Calculated properties

At the PET-OMat-S (machine-learned potential) level, ScCuSi in Pnma shows a ΔE_f of -0.66 eV atom⁻¹. At the SevenNet-0 (machine-learned potential) level, NaCuMnSe2 in P3m1 shows a mean atomic volume of 21.4 Å³ per atom. According to DFT (PBEsol), Ca2ZrSiO6 in P4/mmm (superlattice period 1 + 1) (remark: doubtful) has a m_h* (harmonic average over directions) of 1.237 m₀. At the PET-MAD-S 1.6 (machine-learned potential) level, BaPbZn2Sb2F2 in P21/m (2 + 2 superlattice) shows a ΔE_f of -1.50 eV atom⁻¹. According to PET-OMAD-S (machine-learned potential), SrAuSnPb in C2/m (superlattice period 2 + 2) has a mean atomic volume of 28.4 Å³ per atom. According to DFT-LDA, Sc2Al in P63/mmc has a mean atomic volume of 19.9 Å³ per atom. At the TM level, ZrIn3 in I4/mmm (remark: doubtful: it includes the strain energy of another functional's geometry) shows a ΔE_f of -0.34 eV atom⁻¹. According to HISS+SOC, orthorhombic Ti3Sn has a DOS within ~0.4 eV of E_F of 0.675 states/eV per atom. According to MACE-MPA-0 (machine-learned potential), RhSnS in P21/c has a mean atomic volume of 19.1 Å³ per atom. At the r2SCAN+SOC level, HfVSe4 in P-3m1 (superlattice period 2 + 2) shows a net spin moment of 0.18 μB/atom. At the LDA (VWN) level, K2FeRuO6 in Fm-3m (superlattice period 1 + 1) shows a calculated E_gap of 0.00 eV. At the PBEsol+DMFT level, LaPdGa2 in Cmcm shows a largest long-lived d-shell local moment in the paramagnetic state of 0.006 Bohr magnetons, a largest unscreened (instantaneous) d-shell local moment of 0.761 Bohr magnetons and a m*/m_band of 1.004. At the EAM (force field) level, Pt4CoNi in P4/nmm shows a mean atomic volume of 13.5 Å³ per atom. According to r2SCAN meta-GGA, Ca2GeSiN4 in I-4 has a mean atomic volume of 12.6 Å³ per atom. According to r2SCAN meta-GGA, Mo2W2Ir2PtAg in Pmm2 (superlattice period 1 + 1) has a theoretical density of 17.02 g/cm³, a mean nearest-neighbour (NN) spacing of 2.748 Å, an a-axis length of 2.759 Å, a unit cell dimension b of 4.476 Å, a c of 9.852 Å and a mean Mo–neighbor distance (12 nearest neighbors) of 2.780 Å. According to DFT (PBEsol), Hf6SnGeN2 in Amm2 (superlattice period 1 + 1) has a DOS within ~0.4 eV of E_F of 0.425 states/eV per atom. At the HSE06 hybrid DFT level, LaYTa2O8 in Cm (superlattice period 2 + 2) shows a theoretical density of 7.402 g/cm³, a mean nearest-neighbour (NN) spacing of 2.007 Å, an a-axis length of 14.99 Å, a unit cell dimension b of 3.892 Å, a c of 11.04 Å and a lattice angle β of the conventional cell of 90.34 degrees. According to HSE06 hybrid DFT, RbZnP in P63/mmc has a ΔE_f of -0.47 eV atom⁻¹. At the DFT (PBEsol) level, wurtzite MgO in P63mc shows a G_Hill of 41.29 GPa, a modulus of elasticity (Hill average) of 110.3 GPa, an elastic stiffness c11 of 190.9 GPa, an elastic stiffness c12 of 101.9 GPa, an elastic stiffness c13 of 97.00 GPa and an elastic stiffness c33 of 106.0 GPa. Experimentally, MgO (NaCl type, Fm-3m) has a Young's modulus of 310 GPa (polycrystal). Experimentally, MgO (periclase, Fm-3m) has a shear modulus of 131 GPa (298 K, isotropic aggregate (VRH)). According to sX-LDA, aluminum antimonide in P42/mnm has a median of the energy distribution of optical transitions of 3.916 eV. At the N12-SX level, Nb2CoIrSi2 in P-4m2 (superlattice period 2 + 2) shows a calculated E_gap of 1.36 eV. According to HSE06 hybrid DFT, ZrTl6 in Fm-3m has a DOS within ~0.4 eV of E_F of 0.472 states/eV per atom. At the PET-OMat-S (machine-learned potential) level, Zr4CuAs in P4/mcc shows an elastic stiffness c44 of 56.79 GPa, a highest Gamma-point phonon wavenumber of the calculated cell of 237.8 cm⁻¹, a Poisson's ratio (Hill) of 0.342, a polycrystalline longitudinal sound velocity of 4.795 km/s, a polycrystalline shear wave velocity of 2.347 km/s and a θ_D^el of 291.3 K. At the HSE06 hybrid DFT level, LiBSe2 in I-42d shows a calculated E_gap of 2.85 eV.